Calculated properties

The reaction AsH3 → AsH2* + H* (opening one of the surface's Si-O bonds) on dried amorphous SiO2, with strained, exposed Si and 1.4 free OH per nm² (1.45 nm² cell) was studied in ωB97M-V//r²SCAN+rVV10 (remark: not checked against measurements; one patch of a glass that a learned potential made; the slab has a lower form), where its reaction energy (from the separated reactants to the adsorbed products) equals -0.69 eV.
The reaction Ru(EtCp)(NC4H4) → Ru(EtCp)* + NC4H4* (Ru(EtCp)(NC4H4) = (ethylcyclopentadienyl)(pyrrolyl)ruthenium) at a full inhibitor layer of bis(dimethylamino)dimethylsilane (bound by SiMe2(NMe2)2 → SiC6H17N2* + ½ H2; 1.9 per nm²) on clean Ru(0001) surface (1.57 nm² cell) was studied in rev-vdW-DF2//r²SCAN+rVV10 (remark: not checked against measurements; the inhibitors move aside, over an unknown barrier), where its reaction energy (from the separated reactants to the adsorbed products) equals -0.51 eV.
Within r²SCAN+rVV10//rev-vdW-DF2, the reaction Mo(C6H6)(CO)* → Mo(CO)* + C6H6* on Mo(110) (remark: this method puts whole depositions too far uphill; close to its periodic image, so may depend on the cell's size) is found to have a reaction energy (each species adsorbed separately) of 0.50 eV.
The reaction AcOH → OAc* + H* (by O-H scission, opening one of the surface's Si-N bonds; AcOH = acetic acid) on a-Si3N4 with 4.3 NH2/nm² and 4.3 NH/nm² (1.16 nm² cell) was studied in rev-vdW-DF2//r²SCAN+rVV10 (remark: not checked against measurements; its edge-sharing tetrahedra may be unusually reactive; one patch of a glass that a learned potential made; the slab has a lower form), where its reaction energy (from the separated reactants to the adsorbed products) equals -1.13 eV.